Computed values

Calculations on the reaction O-H* + HfCp2Cl2 → O-Hf(C5H5)2Cl* + HCl (HfCp2Cl2 = dichlorobis(cyclopentadienyl)hafnium) at a full inhibitor layer of (dimethylamino)trimethylsilane (bound by SiMe3(NMe2) + H* → SiC3H9* + C2H7N; 2.8 per nm²) on amorphous SiO₂ with 4.1 OH/nm² (1.45 nm² slab cell, gas phase at 10 Pa) with transition-state theory on rev-vdW-DF2//r2SCAN+rVV10 (remark: not checked against measurements; a higher saddle may lie on the way; one patch of a glass that a learned potential made; the slab has a lower form; with estimated vibrations) yield a lg(k/s⁻¹) for the reaction starting from the adsorbed state, 250 °C of -20.7.